compound	space group	method	result
orthorhombic SeIBr	#33	r2SCAN+D4	density 4.29 g/cm³; energy above competing phases 58 meV/atom
monoclinic CrBrCl₂	#12	r2SCAN+rVV10	density 3.57 g/cm³; energy above competing phases 1 meV/atom; cohesive energy 3.38 eV/atom
triclinic RhTe₈	#2	r2SCAN+rVV10	density 6.80 g/cm³; cohesive energy 2.95 eV/atom; states at Fermi level 0.41 per eV per atom
trigonal SrAs₂O₆	#162	PBE	density 4.76 g/cm³; energy above competing phases -83 meV/atom; cohesive energy 4.67 eV/atom
LiBaBi	P-62m	r2SCAN+rVV10	density 5.84 g/cm³; energy above competing phases 52 meV/atom; cohesive energy 3.11 eV/atom
orthorhombic FeGe₂S₅	#37	r²SCAN	density 2.22 g/cm³; energy above competing phases 72 meV/atom; cohesive energy 3.77 eV/atom
monoclinic AsO₂Cl₃	#15	r2SCAN+D4	density 2.46 g/cm³
C14 Laves phase ScTc₂	#194	r²SCAN	density 7.95 g/cm³; energy above competing phases -109 meV/atom; cohesive energy 5.84 eV/atom; states at Fermi level 1.05 per eV per atom